NaSrInAs2 in C2/m was studied in r²SCAN+rVV10 shifted to the HSE06 gap, where its refractive index at 589 nm normal to the bc plane equals 3.25, its refractive index nb at 589 nm equals 3.26 and its refractive index n in the crystallographic c direction at λ = 589 nm equals 3.32. Within r²SCAN with spin–orbit coupling, beta-LiZnPO4·H2O is found to have a magnitude of the valence-band spin splitting of 2 meV and a conduction-band spin splitting Δc of 0.00 meV.